Calculated properties

Crystal & System & Theory & Shortest intermolecular As-H contact [Å] \\
\hline
solid C6H18AsCl2NSi2 (SMILES C[Si](C)(C)N([As](Cl)Cl)[Si](C)(C)C) & molecular crystal, space group P-1, Z = 2 in the primitive cell & rev-vdW-DF2 & 2.96 \\